Computed values

β-Si3N4(0001) surface terminated with 6.0 NH2 and 6.0 NH per nm², band of the bend of CH bonded to two C and Hf (mixed with the C-C stretch of CH bonded to two C and Hf; the 2nd highest in wavenumber of 5 such; 2 modes per cell) at the reacting site after the step N-H* + HfCp(NMe2)3 → N-Hf(C5H5)(NMe2)2* + HNMe2, simulation cell of 1.5 nm² | r2SCAN+rVV10 (remark: such values missed their lab check in r2SCAN+rVV10; the product may have lower forms) | harmonic wavenumber of the band's lowest mode 1075 cm-1 | harmonic wavenumber of the band's highest mode 1081 cm-1
amorphous InGaZnO4, O atom (bonded to 1 In, 1 Ga and 1 Zn; 3.21 Å from the defect) at an O vacancy holding one H (charge +1; as H on metal; the missing O was bonded to 2 Ga and 1 Zn; nearest metals Ga at 1.8 Å, Zn at 1.8 Å, Ga at 2.9 Å, Zn at 3.8 Å and Ga at 3.9 Å) | r²SCAN (remark: not checked against measurements; a learned potential made the glass; without the cell's charged background, about 0.2 eV higher per unit of positive charge; with the core hole its sign may differ) | initial-state O 1s binding-energy shift (relative to its element's mean in the defect-free film) 0.08 eV | initial-state O 1s binding-energy shift (relative to the same atom without the defect) 0.26 eV
polar orthorhombic (Pca21) Hf0.5Zr0.5O2 with Gd on 12.5% of the cation sites and Ta on 12.5% of the cation sites, stress-free, one quasi-random Hf12Zr12Gd4Ta4O64 cell, uniform polarization reversal with oxygen crossing the cation planes, through Pbcm | r2SCAN+rVV10 (remark: this method missed its lab check; real films switch at far lower fields) | intrinsic coercive field from the path's steepest slope (forward) 14.7 MV/cm | intrinsic coercive field from the path's steepest slope (backward) 15.4 MV/cm
F-terminated Si(100)-(2×1), one F per dimer atom, etch step (*Si)SiF3 → *SiF + SiF2(g) (SiF2 leaving; once the site has reacted with 2 F2; Ge in place of one of the site's Si neighbours), cell area 1.18 nm² | transition-state theory on ωB97M-V//r2SCAN+rVV10 (remark: r2SCAN+rVV10 missed its lab check on barriers; the products lie above the transition state) | log10 of the rate constant of crossing the barrier in s⁻¹ (25 °C) -23.5 | log10 of the rate constant of crossing the barrier in s⁻¹ (250 °C) -7.8 | log10 of the rate constant of crossing the barrier in s⁻¹ (600 °C) 0.6
amorphous SiO2 with 4.1 OH/nm², reaction O-H* + Ru(acac)3 → O-Ru(acac)2* + Hacac (Ru(acac)3 = tris(acetylacetonato)ruthenium) at a full inhibitor layer of (dimethylamino)trimethylsilane (bound by SiMe3(NMe2) + H* → SiC3H9* + C2H7N; 2.8 per nm²), less one molecule per cell,, lateral cell area 1.45 nm², under 10 Pa of gas | transition-state theory on optB88-vdW//r2SCAN+rVV10 (remark: not checked against measurements; crowded by its periodic images; from a constrained structure, not a true saddle; one patch of a glass that a learned potential made; the slab has a lower form; the top may be a constrained point on the way into the layer; with estimated vibrations) | Arrhenius activation energy of the reaction from the adsorbed state (250 °C) 1.83 eV | log10 of the rate constant of the reaction from the adsorbed state in s⁻¹ (250 °C) -7.1
Cu(111) (clean surface), Mo(CO)6 adsorbed, supercell area of 0.88 nm² | transition-state theory on r2SCAN+rVV10 | Arrhenius activation energy of molecular desorption (250 °C) 0.61 eV | log10 of the prefactor of molecular desorption in s⁻¹ (250 °C) 17.1 | log10 of the rate constant of molecular desorption in s⁻¹ (150 °C) 9.8 | log10 of the rate constant of molecular desorption in s⁻¹ (250 °C) 11.2 | log10 of the rate constant of molecular desorption in s⁻¹ (350 °C) 12.2 | log10 of the rate constant of molecular desorption in s⁻¹ (450 °C) 12.8
GaMe3 adsorbed on TiN(111), with a full layer of NH in the places of the next N, molecular adsorption, coverage 1.08 nm⁻² | r2SCAN+rVV10 (remark: an idealized termination) | shortest nonbonded distance from adsorbate Ga to surface Ti 3.99 Å
hydroxylated α-Al2O3(0001) with 15.3 bridging OH/nm², reaction O-H* + Si2Cl6 → O-Si(SiCl3)Cl2* + HCl (first ligand exchange; SiCl3 = trichlorosilyl), surface supercell of 1.37 nm² | RPBE//r2SCAN+rVV10 (remark: r2SCAN+rVV10 missed its lab check on barriers) | transition-state energy (relative to the separated reactants) 1.32 eV
beryllium- and tungsten-doped TiO2 anatase (1 Be and 1 W in place of titanium in 8 formula units), most stable of the configurations tested, unstressed | LDA (remark: the same calculation in r2SCAN+rVV10 missed its lab check; the rutile cell is partly reconstructed; these methods wrongly put other TiO2 phases below rutile) | energy relative to the rutile phase 11.9 meV per formula unit
B–F hydrolysis of [B(OH)2F-F]⁻ (aq, HF-assisted), 3 extra explicit H2O, [etchant] = 1 M, dissociative mechanism | ωB97M-V/SMD//B3LYP-D4 (remark: this method missed its lab check) | gas-phase electronic part of the Gibbs energy barrier at 25 °C -87.8 kJ/mol | continuum solvation part of the Gibbs energy barrier at 25 °C 80.9 kJ/mol | zero-point part of the Gibbs energy barrier at 25 °C 12.5 kJ/mol | thermal enthalpy part of the Gibbs energy barrier at 25 °C -3.8 kJ/mol | entropic (-TΔS) part of the Gibbs energy barrier at 25 °C 59.3 kJ/mol
amorphous GaZnO_x (Ga/Zn = 5/1), Ga atom (neighbours O at 1.78, 1.84 and 1.85 Å; H at 1.61 Å; nearest metal Ga at 2.80 Å; 1.61 Å from the defect) at an O vacancy holding two H (charge 0; as two H on metals; the missing O was bonded to 3 Ga; nearest metals Ga at 1.6 Å, Ga at 2.0 Å, Ga at 2.1 Å, Ga at 3.5 Å and Ga at 3.5 Å) | LAK on r2SCAN geometries (remark: such values missed their lab check; a learned potential made the glass) | quadrupole coupling C_Q of ⁷¹Ga -18.7 MHz | field-gradient asymmetry η 0.30
amorphous In-Ga-Zn-O (In:Ga:Zn = 4:1:1), In atom (bonded to 6 O at 2.07 to 2.28 Å), pristine, quenched model 1 | r2SCAN with semicore states (remark: such values missed their lab check, which had only other elements; a learned potential made the glass) | quadrupole coupling C_Q of ¹¹⁵In 134 MHz
the gas-phase reaction GeMe3(SiH3) → GeMe3 + SiH3 | CCSD(T)//PBE0-D3(BJ) | bond dissociation enthalpy at 298 K 309.8 kJ/mol
NiAl [Pm-3m], step along [1-10] on the (110) surface, unreconstructed, one layer high, from the vicinal (3 3 -1) surface with terraces 8.6 Å wide, second lowest-energy edge termination in PBEsol at midway chemical potentials, whose least coordinated atom is Ni with 7 neighbours, with 0.5 fewer Al atoms per period than the crystal and its terraces would have, mean over the Ni atoms with 10 neighbours within 2.98 Å | GGA-PBEsol | outward displacement from the bulk site (normal to the vicinal surface) -0.12 Å | mean change in its bond lengths from the bulk -2.0 % | centre of its occupied d states (relative to the Fermi level) -1.96 eV
amorphous InGaO_x (In/Ga = 1/2), O atom (bonded to 2 In and 2 Ga; to 2 In and 1 Ga without the defect; 3.97 Å from the defect) at interstitial H (charge -1; as a hydroxyl; nearest metals Ga at 2.5 Å, In at 2.6 Å, Ga at 2.7 Å, In at 2.7 Å and In at 3.5 Å) | r²SCAN (remark: not checked against measurements; a learned potential made the glass; metals trap two of the electrons, and in HSE06 such forms are almost never as stable as charge +1; includes a lasting rearrangement of the glass; without the cell's charged background, about 0.2 eV higher per unit of positive charge; with the core hole its sign may differ) | initial-state O 1s binding-energy shift (relative to its element's mean in the defect-free film) -0.11 eV | initial-state O 1s binding-energy shift (relative to the same atom without the defect) 0.49 eV
gas-phase reaction Fe(iPrCp)2 → Fe(iPrCp) + iPrCp | a collision-limit estimate on ωB97M(2)//PBE0-D3(BJ) (remark: not checked against measurements; far from the other functionals; a ground state's spin is unsure) | log10 of an upper bound on the high-pressure rate constant in s⁻¹ (200 °C) -45.9 | log10 of an upper bound on the high-pressure rate constant in s⁻¹ (300 °C) -33.7 | log10 of an upper bound on the high-pressure rate constant in s⁻¹ (400 °C) -25.2